First-principles data

NaZn4P3 in R-3m | HSE06 | net magnetic moment μ 0.00 Bohr magnetons per atom
CuGd3O6 in P-1, temperature: 300, grain: 20 | Boltzmann equation in the hybrid HSE06 | average phonon linewidth-to-frequency ratio at 300 K from the Boltzmann transport equation with HSE06 2.74 % | relative coherence contribution to the lattice thermal conductivity at 300 K (BTE, HSE06) 14.31 %